First-principles data

Within r2SCAN+rVV10//rev-vdW-DF2, Ir(MeCp)(cod) adsorbed on Ir(211) precovered with 7.7 CO per nm² (1.82 nm² cell, cod: 1,5-cyclooctadiene) (remark: the same calculation in rev-vdW-DF2 missed its lab check on clean surfaces; an adsorbate's ring lies on the surface, and has nearly left its metal; it binds differently on the clean surface) is found to have a change in adsorbate binding energy from the clean surface (positive = weakened, negative = strengthened) of 3.22 eV. Within BEEF-vdW on rev-vdW-DF2 geometries, an ordered monolayer of the carboxylic acid C8H8O2 (R-COOH → RCOO* + ½ H2, R = benzyl) on clean W(110) (2-molecule cell, 4.04 molecules/nm²) (remark: not checked against measurements) is found to have a grafting energy per molecule from the vapour onto the ungrafted surface (favourable when negative) of -2.01 eV and a WF of the uncoated surface of 5.05 eV. The complex formed by a H interstitial defect and Y on the Hf site (H_i–Y_Hf) in monoclinic HfO2 (P21/c) (charge -1, spin 1/2, about C1 symmetry, nucleus: Y with 7 O at 2.15 to 2.35 Å and 1 H at 2.73 Å, part of the defect, 4.23 Å from the atom with the most spin) was studied in HSE06 (remark: this charge is never the stable one), where its atomic spin population (Voronoi partitioning) equals 0.000 electrons. The complex formed by a H interstitial defect and Hf on the Al site (H_i–Hf_Al) in theta-Al2O3 (charge -1, spin 1/2, on the Al site with 6 O at a mean 1.93 Å, about Cs symmetry, nucleus: Al with 4 O at 1.77 to 1.86 Å, 2.88 Å from the atom with the most spin) was studied in HSE06 (remark: the isotropic part lacks core polarization), where its isotropic component of the aluminum-27 hyperfine interaction equals 196 MHz and its ²⁷Al anisotropic hyperfine constant b (A∥ = a + 2b) equals 16.5 MHz.